Computed values

crystal; space group; case; theory; calculated smallest direct gap [eV]
indium gallium aluminum phosphide InGa₃Al₂P₆; Cm; -; HSE06@PBE; 2.125
ordered In₀.₅GaAl₀.₅O₃; Cm; biaxially strained by +1.6% in the (001) plane, cell otherwise fixed; DFT-PBE; 1.487